DFT results

formula & space group & case & functional & thermoelectric power (TEP) at 900 K with doping of 1e+18 per cubic centimetre [μV/K] & thermoelectric power (TEP) at 900 K with doping of 1e+19 per cubic centimetre [μV/K] & thermoelectric power (TEP) at 900 K with doping of 1e+20 per cubic centimetre [μV/K] & thermoelectric power (TEP) at 900 K with doping of 1e+21 per cubic centimetre [μV/K] \\
\hline
BiF$_6$La & Amm2, no. 38 & positive charge carriers (holes) & HSE06+SOC & 803 & 604 & 406 & 206 \\
AsBa$_3$N & C2/m, no. 12 & mobile electrons & r2SCAN+SOC & -659 & -464 & -276 & -128 \\
Mg$_3$MoN$_4$ & Pmn2$_1$, no. 31 & mobile electrons & HSE06+SOC & -829 & -630 & -432 & -232 \\
NaCl-type tin selenide & - & mobile electrons & HSE06+SOC & -18 & -50 & -162 & -80 \\